Computed values

ordered Mg₀.₅Zn₀.₅O in P4̄m2, temperature: 300; r²SCAN; lattice thermal conductivity along the most conductive direction at 300 K (BTE, r2SCAN) 47.12 W m⁻¹ K⁻¹; direction-averaged phonon thermal conductivity of the isotopically pure crystal at 300 K from the Boltzmann transport equation with r2SCAN 46.43 W m⁻¹ K⁻¹; proportion of heat-carrying phonon scattering due to four-phonon interactions in an r2SCAN BTE calculation at 300 K 5.8 %; κ-weighted median phonon MFP (r2SCAN, BTE, 300 K) 90.3 nm; BTE-calculated LTC along the a axis at 300 K using r2SCAN 47.12 W m⁻¹ K⁻¹; κ_lat,b (300 K, BTE, r2SCAN) 47.12 W m⁻¹ K⁻¹
PbNd3Sn3TaO14 in C2/c; r²SCAN; lattice thermal conductivity along the most conductive direction at 300 K (BTE, r2SCAN) 1.78 W m⁻¹ K⁻¹
NiPd3O8 in P4332, temperature: 300; r²SCAN; lattice thermal conductivity along the most conductive direction at 300 K (BTE, r2SCAN) 54.43 W m⁻¹ K⁻¹; direction-averaged phonon thermal conductivity of the isotopically pure crystal at 300 K from the Boltzmann transport equation with r2SCAN 59.93 W m⁻¹ K⁻¹; proportion of heat-carrying phonon scattering due to four-phonon interactions in an r2SCAN BTE calculation at 300 K 2.0 %; κ-weighted median phonon MFP (r2SCAN, BTE, 300 K) 307.5 nm; BTE-calculated LTC along the a axis at 300 K using r2SCAN 54.43 W m⁻¹ K⁻¹; κ_lat,b (300 K, BTE, r2SCAN) 54.43 W m⁻¹ K⁻¹
CsSnBi in C2221; r²SCAN; lattice thermal conductivity along the most conductive direction at 300 K (BTE, r2SCAN) 0.27 W m⁻¹ K⁻¹
AsGe₂Si₅ in P3̄m1, temperature: 300; r2SCAN+D4; lattice thermal conductivity along the most conductive direction at 300 K (BTE, r2SCAN) 47.03 W m⁻¹ K⁻¹; direction-averaged phonon thermal conductivity of the isotopically pure crystal at 300 K from the Boltzmann transport equation with r2SCAN 35.95 W m⁻¹ K⁻¹; proportion of heat-carrying phonon scattering due to four-phonon interactions in an r2SCAN BTE calculation at 300 K 6.0 %; κ-weighted median phonon MFP (r2SCAN, BTE, 300 K) 97.0 nm; BTE-calculated LTC along the a axis at 300 K using r2SCAN 47.03 W m⁻¹ K⁻¹; κ_lat,b (300 K, BTE, r2SCAN) 47.03 W m⁻¹ K⁻¹
AsBa₂MgP in Cmc2₁; r2SCAN+rVV10; lattice thermal conductivity along the most conductive direction at 300 K (BTE, r2SCAN) 3.16 W m⁻¹ K⁻¹
half-Heusler AsCoZr, temperature: 300; r²SCAN; lattice thermal conductivity along the most conductive direction at 300 K (BTE, r2SCAN) 23.39 W m⁻¹ K⁻¹; direction-averaged phonon thermal conductivity of the isotopically pure crystal at 300 K from the Boltzmann transport equation with r2SCAN 24.31 W m⁻¹ K⁻¹; proportion of heat-carrying phonon scattering due to four-phonon interactions in an r2SCAN BTE calculation at 300 K 8.0 %; κ-weighted median phonon MFP (r2SCAN, BTE, 300 K) 39.8 nm; BTE-calculated LTC along the a axis at 300 K using r2SCAN 23.39 W m⁻¹ K⁻¹; κ_lat,b (300 K, BTE, r2SCAN) 23.39 W m⁻¹ K⁻¹
GdO₆SbSi in P312, temperature: 300; r²SCAN (remark: without scattering by spins); lattice thermal conductivity along the most conductive direction at 300 K (BTE, r2SCAN) 11.47 W m⁻¹ K⁻¹; direction-averaged phonon thermal conductivity of the isotopically pure crystal at 300 K from the Boltzmann transport equation with r2SCAN 10.86 W m⁻¹ K⁻¹; BTE-calculated LTC along the a axis at 300 K using r2SCAN 11.47 W m⁻¹ K⁻¹; κ_lat,b (300 K, BTE, r2SCAN) 11.47 W m⁻¹ K⁻¹; c-axis phonon thermal conductivity κph at T = 300 K (Boltzmann transport equation, r²SCAN meta-GGA) 9.23 W m⁻¹ K⁻¹
wurtzite BeSe in P6₃mc, temperature: 300; r2SCAN+rVV10; lattice thermal conductivity along the most conductive direction at 300 K (BTE, r2SCAN) 86.03 W m⁻¹ K⁻¹; direction-averaged phonon thermal conductivity of the isotopically pure crystal at 300 K from the Boltzmann transport equation with r2SCAN 199.77 W m⁻¹ K⁻¹; proportion of heat-carrying phonon scattering due to four-phonon interactions in an r2SCAN BTE calculation at 300 K 7.6 %; κ-weighted median phonon MFP (r2SCAN, BTE, 300 K) 119.1 nm; BTE-calculated LTC along the a axis at 300 K using r2SCAN 86.03 W m⁻¹ K⁻¹; κ_lat,b (300 K, BTE, r2SCAN) 86.03 W m⁻¹ K⁻¹
Al₂KNaSb₈ in Pmn2₁, temperature: 300; r2SCAN+rVV10; lattice thermal conductivity along the most conductive direction at 300 K (BTE, r2SCAN) 1.77 W m⁻¹ K⁻¹; direction-averaged phonon thermal conductivity of the isotopically pure crystal at 300 K from the Boltzmann transport equation with r2SCAN 0.89 W m⁻¹ K⁻¹; proportion of heat-carrying phonon scattering due to four-phonon interactions in an r2SCAN BTE calculation at 300 K 19.3 %; κ-weighted median phonon MFP (r2SCAN, BTE, 300 K) 10.2 nm; BTE-calculated LTC along the a axis at 300 K using r2SCAN 1.77 W m⁻¹ K⁻¹; κ_lat,b (300 K, BTE, r2SCAN) 0.42 W m⁻¹ K⁻¹
Be₂O₄Si in R3̄, temperature: 300; r²SCAN; lattice thermal conductivity along the most conductive direction at 300 K (BTE, r2SCAN) 85.17 W m⁻¹ K⁻¹; direction-averaged phonon thermal conductivity of the isotopically pure crystal at 300 K from the Boltzmann transport equation with r2SCAN 63.83 W m⁻¹ K⁻¹; proportion of heat-carrying phonon scattering due to four-phonon interactions in an r2SCAN BTE calculation at 300 K 2.0 %; κ-weighted median phonon MFP (r2SCAN, BTE, 300 K) 172.0 nm; BTE-calculated LTC along the a axis at 300 K using r2SCAN 52.35 W m⁻¹ K⁻¹; κ_lat,b (300 K, BTE, r2SCAN) 52.35 W m⁻¹ K⁻¹
BCLi in P6₃/mmc, temperature: 300; r2SCAN+rVV10; lattice thermal conductivity along the most conductive direction at 300 K (BTE, r2SCAN) 132.57 W m⁻¹ K⁻¹; direction-averaged phonon thermal conductivity of the isotopically pure crystal at 300 K from the Boltzmann transport equation with r2SCAN 111.06 W m⁻¹ K⁻¹; proportion of heat-carrying phonon scattering due to four-phonon interactions in an r2SCAN BTE calculation at 300 K 10.7 %; κ-weighted median phonon MFP (r2SCAN, BTE, 300 K) 43.5 nm; BTE-calculated LTC along the a axis at 300 K using r2SCAN 132.57 W m⁻¹ K⁻¹; κ_lat,b (300 K, BTE, r2SCAN) 132.57 W m⁻¹ K⁻¹
F₄O₂Rb₂W in P2₁/m; r²SCAN; lattice thermal conductivity along the most conductive direction at 300 K (BTE, r2SCAN) 0.74 W m⁻¹ K⁻¹
AlAs₃O₁₂TiTl₂ in P2₁3, temperature: 300; r²SCAN; lattice thermal conductivity along the most conductive direction at 300 K (BTE, r2SCAN) 1.18 W m⁻¹ K⁻¹; direction-averaged phonon thermal conductivity of the isotopically pure crystal at 300 K from the Boltzmann transport equation with r2SCAN 1.18 W m⁻¹ K⁻¹; proportion of heat-carrying phonon scattering due to four-phonon interactions in an r2SCAN BTE calculation at 300 K 20.7 %; κ-weighted median phonon MFP (r2SCAN, BTE, 300 K) 0.9 nm; BTE-calculated LTC along the a axis at 300 K using r2SCAN 1.18 W m⁻¹ K⁻¹; κ_lat,b (300 K, BTE, r2SCAN) 1.18 W m⁻¹ K⁻¹
AlC₂NSi₂ in P3m1, temperature: 300, grain: 20; r²SCAN; lattice thermal conductivity along the most conductive direction at 300 K (BTE, r2SCAN) 269.00 W m⁻¹ K⁻¹; direction-averaged phonon thermal conductivity of the isotopically pure crystal at 300 K from the Boltzmann transport equation with r2SCAN 252.79 W m⁻¹ K⁻¹; proportion of heat-carrying phonon scattering due to four-phonon interactions in an r2SCAN BTE calculation at 300 K 1.4 %; κ-weighted median phonon MFP (r2SCAN, BTE, 300 K) 206.8 nm; BTE-calculated LTC along the a axis at 300 K using r2SCAN 269.00 W m⁻¹ K⁻¹; κ_lat,b (300 K, BTE, r2SCAN) 269.00 W m⁻¹ K⁻¹
YIn7N8 in P3m1, temperature: 300, grain: 20; r2SCAN+rVV10; lattice thermal conductivity along the most conductive direction at 300 K (BTE, r2SCAN) 54.91 W m⁻¹ K⁻¹; direction-averaged phonon thermal conductivity of the isotopically pure crystal at 300 K from the Boltzmann transport equation with r2SCAN 49.85 W m⁻¹ K⁻¹; proportion of heat-carrying phonon scattering due to four-phonon interactions in an r2SCAN BTE calculation at 300 K 6.0 %; κ-weighted median phonon MFP (r2SCAN, BTE, 300 K) 150.3 nm; BTE-calculated LTC along the a axis at 300 K using r2SCAN 46.54 W m⁻¹ K⁻¹; κ_lat,b (300 K, BTE, r2SCAN) 46.54 W m⁻¹ K⁻¹
ordered In₁.₅Al₀.₅O₃ in R3̄; r²SCAN; lattice thermal conductivity along the most conductive direction at 300 K (BTE, r2SCAN) 13.62 W m⁻¹ K⁻¹
GaNaTe₂ in I4/mcm, temperature: 300; r2SCAN+rVV10; lattice thermal conductivity along the most conductive direction at 300 K (BTE, r2SCAN) 2.09 W m⁻¹ K⁻¹; direction-averaged phonon thermal conductivity of the isotopically pure crystal at 300 K from the Boltzmann transport equation with r2SCAN 1.09 W m⁻¹ K⁻¹; proportion of heat-carrying phonon scattering due to four-phonon interactions in an r2SCAN BTE calculation at 300 K 27.9 %; κ-weighted median phonon MFP (r2SCAN, BTE, 300 K) 6.5 nm; BTE-calculated LTC along the a axis at 300 K using r2SCAN 0.56 W m⁻¹ K⁻¹; κ_lat,b (300 K, BTE, r2SCAN) 0.56 W m⁻¹ K⁻¹
As₃CsO₁₆Zr₄ in P4̄2m, temperature: 300; r²SCAN; lattice thermal conductivity along the most conductive direction at 300 K (BTE, r2SCAN) 1.53 W m⁻¹ K⁻¹; direction-averaged phonon thermal conductivity of the isotopically pure crystal at 300 K from the Boltzmann transport equation with r2SCAN 1.53 W m⁻¹ K⁻¹; proportion of heat-carrying phonon scattering due to four-phonon interactions in an r2SCAN BTE calculation at 300 K 24.8 %; κ-weighted median phonon MFP (r2SCAN, BTE, 300 K) 15.8 nm; BTE-calculated LTC along the a axis at 300 K using r2SCAN 1.53 W m⁻¹ K⁻¹; κ_lat,b (300 K, BTE, r2SCAN) 1.53 W m⁻¹ K⁻¹
Li2TaNbO6 in R3; r²SCAN; lattice thermal conductivity along the most conductive direction at 300 K (BTE, r2SCAN) 5.87 W m⁻¹ K⁻¹
BiTe₃Y in Fddd, temperature: 300; r²SCAN; lattice thermal conductivity along the most conductive direction at 300 K (BTE, r2SCAN) 1.57 W m⁻¹ K⁻¹; direction-averaged phonon thermal conductivity of the isotopically pure crystal at 300 K from the Boltzmann transport equation with r2SCAN 1.30 W m⁻¹ K⁻¹; proportion of heat-carrying phonon scattering due to four-phonon interactions in an r2SCAN BTE calculation at 300 K 9.2 %; κ-weighted median phonon MFP (r2SCAN, BTE, 300 K) 55.1 nm; BTE-calculated LTC along the a axis at 300 K using r2SCAN 1.27 W m⁻¹ K⁻¹; κ_lat,b (300 K, BTE, r2SCAN) 1.57 W m⁻¹ K⁻¹
Au₃NbTe₄ in Fmm2; r2SCAN+rVV10; lattice thermal conductivity along the most conductive direction at 300 K (BTE, r2SCAN) 0.74 W m⁻¹ K⁻¹
As₃S₄Si₃W₂ in P6̄, temperature: 300; r2SCAN+rVV10; lattice thermal conductivity along the most conductive direction at 300 K (BTE, r2SCAN) 92.83 W m⁻¹ K⁻¹; direction-averaged phonon thermal conductivity of the isotopically pure crystal at 300 K from the Boltzmann transport equation with r2SCAN 66.27 W m⁻¹ K⁻¹; proportion of heat-carrying phonon scattering due to four-phonon interactions in an r2SCAN BTE calculation at 300 K 7.5 %; κ-weighted median phonon MFP (r2SCAN, BTE, 300 K) 225.5 nm; BTE-calculated LTC along the a axis at 300 K using r2SCAN 92.83 W m⁻¹ K⁻¹; κ_lat,b (300 K, BTE, r2SCAN) 92.83 W m⁻¹ K⁻¹
Cd₂MgSb₆ in F222, temperature: 300; r2SCAN+rVV10; lattice thermal conductivity along the most conductive direction at 300 K (BTE, r2SCAN) 1.97 W m⁻¹ K⁻¹; direction-averaged phonon thermal conductivity of the isotopically pure crystal at 300 K from the Boltzmann transport equation with r2SCAN 1.56 W m⁻¹ K⁻¹; proportion of heat-carrying phonon scattering due to four-phonon interactions in an r2SCAN BTE calculation at 300 K 13.2 %; κ-weighted median phonon MFP (r2SCAN, BTE, 300 K) 66.3 nm; BTE-calculated LTC along the a axis at 300 K using r2SCAN 1.24 W m⁻¹ K⁻¹; κ_lat,b (300 K, BTE, r2SCAN) 1.44 W m⁻¹ K⁻¹